Computed values

At the HISS level, H at an O vacancy near the interface of amorphous Al₂O₃ with ZnO(11-20) (0.5 Å deep in a-Al₂O₃, measured from interface 1) (remark: one site in one model; the passivant doesn't stay bonded at the defect; its depth differs with its charge; the same calculation in HSE06 missed its lab check) shows a transition level above valence band of ZnO (+3/+1) of 3.02 eV.